Calculated properties

Cu6La2P3 (P-62m), (10-10)-oriented surface, 6.2 Å film; DFT (r2SCAN); average nearest-neighbor distance 2.437 angstrom; height difference between the highest and lowest nuclei in the film 4.417 angstrom; shortest interatomic distance 2.303 angstrom
ordered CoGe0.625Si0.375 (R3), neutral Si antisite on the Ge site (Si(Ge)) (site 3 of 3), 32-atom cell, from the pure elements; DFT (PBEsol); E_form -0.8 eV
MoTi3Si4 (Cmc2_1), neutral Mo vacancy (V(Mo)), 32-atom cell; MS-PBEl; electronic density of states near the Fermi level (within about 0.4 eV) 0.469 states/eV per atom
PtMnBaO6 (P312); CHGNet 0.3.0 (machine-learned potential); VRH shear modulus G 23.11 GPa; E_VRH 62.33 GPa; elastic tensor component C11 113.4 GPa; elastic tensor component C12 62.90 GPa; elastic tensor component C13 48.51 GPa; elastic tensor component C33 83.77 GPa